Crystal  Case  Method  Remark  Shortest Al-O bond distance [angstrom]  d_max(Al–O) [angstrom]  Distance from surface Al to the bonded F atom of the adsorbate [angstrom]
amorphous Al2O3 with 7.2 OH per nm²  surface Al atom (bonded to 4 O, and to F of the adsorbate; 1.5 Å below the adsorbate-free surface's top heavy atom) beside reacted SF4 (split into F2OS (with O from the slab, with no bond to the surface), HF (with H from the slab, with no bond to the surface) and F (on Al)), coverage 0.90 per nm²  r2SCAN+rVV10  one small patch, and a learned potential made the glass; the surface is metastable, as it has a lower form; other products may be lower  1.76  2.17  1.68